Formula, Space group, Case, Functional, Remark, Result
Cd3PbSe4, Pm-3m, -, PET-OMat-S (machine-learned potential), -, arithmetic mean of the Voigt and Reuss shear moduli 26.63 GPa; VRH Young's modulus 68.50 GPa; highest Γ-point phonon frequency of the simulation cell 133.7 1/cm; Poisson's ratio (Hill) 0.286; polycrystalline longitudinal sound velocity 3.554 km s⁻¹; isotropic aggregate VS 1.944 km s⁻¹
Ru2NiAl3, P-3m1, at 2.5 GPa, PBEsol, -, atomic volume 12.5 Å3/atom
ordered Mg₀.₅Zn₀.₂₅Cd₀.₂₅Te, "Pm, monoclinic", (001) in-plane biaxial strain of -2.4%, PBEsol, -, "strain energy 7.051 meV/atom; average in-plane normal stress (+ tensile, − compressive) -1.465 GPa"
AlB₃SbAs₃, "Pm, monoclinic", -, HSE06, -, computed Eg (direct) 1.121 eV; orientationally averaged effective hole mass (harmonic average) 0.273 m0
CaInAlGe2, P3m1, -, r²SCAN, without LO-TO splitting, maximum zone-center phonon frequency (no LO-TO splitting) 272 1/cm
LaTaO4, Cmc21, "+3% biaxial strain in the (100) plane, other dimensions held", PET-MAD-S 1.6 (machine-learned potential), -, lowest Γ-point phonon frequency excluding acoustic modes (imaginary reported as negative) 51.93 1/cm
ordered In₀.₈Ga₀.₂As₀.₂Sb₀.₈, "R3m, rhombohedral", at p = 6 GPa, r²SCAN, -, atomic volume 29.5 Å3/atom
K3SbSe3, R3m, on the lattice of K3SbTe3, AM05, -, average electronic part of the relative permittivity 3.946; isotropically averaged refractive index n(λ → ∞) 1.987; extraordinary minus ordinary refractive index -0.232